Computed values

Co at the Σ9 (114)[1-10] symmetric tilt grain boundary in bcc W, substituting for W, 2.35 solute atoms per nm²; DFT-LDA (remark: the functionals differ on the solute's moment); Co impurity moment: 0.00 μB
Co-doped (11-24)[1-100] symmetric tilt grain boundary in hcp Ru, on Ru sites, solute coverage 3.1 atoms/nm²; DFT-LDA (remark: the functionals differ on the solute's moment); Co impurity moment: 0.00 μB